Calculated properties

Q: What does PBE give for a nanosheet of Sn2GeS5Se (remark: doubtful: the cell and its end members may not have kept one structure)?
A: The mixing energy relative to isostructural Sn3S5Se and Ge3S5Se sheets is 11.53 meV atom⁻¹.

Task: estimate the revPBE result for a nanosheet of SnGe2S5Se (remark: doubtful: it includes the strain energy of another functional's geometry).
Answer: mixing energy relative to isostructural Sn3S5Se and Ge3S5Se sheets 10.62 meV atom⁻¹